Simulation summary

ZrNbAl₄ (F-43m, cubic), V_Nb× center, 24-atom supercell, elemental reference states
functional: r²SCAN
defect formation energy: 2.91 eV

HfGe₂Si₃N₈ (R-3m, rhombohedral), Si_Ge× center, 28-atom supercell, elemental reference states
functional: PBEsol
defect formation energy: -1.74 eV

TiNi₆Ge (P4/mmm, tetragonal), Ge_Ti× center, 32-atom supercell, elemental reference states
functional: LDA
remark: doubtful: it includes the strain energy of another functional's geometry
defect formation energy: 1.16 eV

Hf₆CN₂ (P-31m, trigonal), V_N× center, 27-atom supercell, elemental reference states
functional: HSE06
remark: doubtful: it includes the strain energy of another functional's geometry
defect formation energy: 4.23 eV

MgHgI2 (P63/mmc), neutral I vacancy, 32-atom cell, from the pure elements
functional: PBEsol
defect formation energy: 3.19 eV

SnGe₅ (P3m1, trigonal), V_Ge× center (site 7 of 10), 48-atom simulation cell, Sn-rich chemical potentials
functional: r²SCAN
defect formation energy: 2.70 eV

AuAl (P4/nmm, tetragonal), Cᵢ× center, 32-atom simulation cell, Al-rich chemical potentials
functional: r²SCAN
defect formation energy: 2.52 eV

ordered Ta₀.₄Nb₀.₆Ru (P2/m, monoclinic), Ta_Ru× center (next to 4 Nb, 6 Ru and 4 Ta), 30-atom supercell, elemental reference states
functional: HSE06
remark: doubtful: it includes the strain energy of another functional's geometry
defect formation energy: 2.09 eV